Simulation summary

Calculations on Si3H8(a) → SiH3SiH2SiH2(a) + H(a) on the Si-terminated (111) face of TiSi2, Strukturbericht C54 with r²SCAN+rVV10//rev-vdW-DF2 (remark: not checked against measurements) yield a reaction energy relative to isolated adsorbed species, without coadsorbate interactions of -0.47 eV.